Calculated properties

Calculations on a surface Si atom (bonded to 3 Si, and to N of the adsorbate; 0.2 Å below the adsorbate-free surface's top heavy atom) beside reacted SiMe3(NHSiMe3) (split into C3H9Si (on Si) and C3H10NSi (on Si)) on adsorbate-free Si(100) with buckled Si-Si dimers in a p(2×2) arrangement (adsorbate coverage of 0.85 per nm²) with r2SCAN+rVV10 (remark: other products may be lower) yield a d_min(Si–Si) of 2.37 angstrom, a longest Si–Si bond length of 2.45 angstrom and a d(Si–N_ads) of 1.73 angstrom.